DFT results

ZrSnSe4 (P2/m), 2D sheet, 1 layer; rVV10; work function: 5.89 eV
AlB2-type MgB2 (P6/mmm), (11-20) facet, 4.6 Å film; GGA-PBE; density of states within about 0.2 eV of the Fermi level: 0.481 states/eV per atom
Ge3Si3N8 (Pm), Sb substituting for Ge (site 3 of 3), 1 in 6; GGA-PBEsol; lattice constant a: 8.070 Å; lattice constant b: 3.011 Å; lattice constant c: 7.867 Å; mean distance from the doped site to its 4 nearest neighbours: 2.031 Å; change in volume per atom: 3.525 %
α-Gd, (0001) facet, 5.8 Å film; GGA-PBE; mean distance to the nearest neighbour: 3.412 Å; distance between the film's outermost nuclei: 2.686 Å; shortest distance between two atoms: 3.412 Å